Simulation summary

Compound, Space group, Case, Functional, Electronic permittivity, measured
potassium chromate (K2CrO4), "Pnma, No. 62", -, PBE+U, 2.69, -
KTaO3, Pm-3m, on the r2SCAN structure, "r2SCAN with spin-orbit coupling, by independent particles and with the shift to HSE06's gap", 4.45, electronic permittivity = 4.592
zincospiroffite (Zn2Te3O8), -, -, r2SCAN0, 3.63, -
scheelite-type calcium molybdate, "I4_1/a, No. 88", -, revPBE, 3.73, -
wurtzite BeO, P63mc, -, PBE0, 2.93, electronic permittivity = 2.95 (square of refractive index)
rocksalt lithium hydride, -, -, PBE+D3, 4.56, electronic permittivity = 3.61
Ba3V4O13, C2/c, -, r2SCAN+D3, 3.36, -
CuB2O4, I-42d, -, PBE0, 3.13, -